| crystal | symmetry | functional | result |
|---|---|---|---|
| Er2CdGe2 | P4/mbm, tetragonal | r²SCAN | interband ε2 (0.5 eV) 24; interband ε2 (0.75 eV) 20; interband ε2 (1 eV) 19; interband ε2 (1.25 eV) 20; interband ε2 (1.5 eV) 21; interband ε2 (2 eV) 18 |
| Sc2Pd3Ag4 | C2/m, monoclinic | r²SCAN | plasma frequency 4.31 eV; rms Fermi velocity 4.97 ×10⁵ m/s; resistivity times mean free path 14.1 ×10⁻¹⁶ Ω m²; lowest plasma frequency 4.15 eV; highest plasma frequency 4.45 eV; resistivity times mean free path along best axis 13.6 ×10⁻¹⁶ Ω m² |
| Nb2V3Al | P6_3/mmc, hexagonal | r²SCAN | quadrupole coupling size (V) 4.46 MHz; highest NQR line (V) 0.954 MHz; field gradient Vzz (Al) -0.84 ×10²¹ V/m²; field gradient's asymmetry (Al) 0.00; quadrupole coupling size (Al) 2.98 MHz; highest NQR line (Al) 0.895 MHz |
| Sr2MgZn3Sn4 | P-4m2, tetragonal | r²SCAN | nearest neighbours (Zn–Sn) 2.62 Å; nearest neighbours (Mg–Sn) 2.84 Å; nearest neighbours (Sr–Zn) 3.54 Å |